First-principles data

## reaction Mo((CH3)3CN)2Cl2* → Mo((CH3)3CN)2Cl* + Cl* on Mo(110) precovered with 9.1 NH per nm², 1.75 nm² surface supercell
rev-vdW-DF2 results
remark: this method missed its lab check on clean surfaces' barriers; the layer has a lower arrangement that the search missed; the barrier may be far too high, as the path may not begin at the reactant's lowest pose; no saddle was found on the path
maximum energy along the proposed reaction path, relative to the gas-phase reactant: -3.07 eV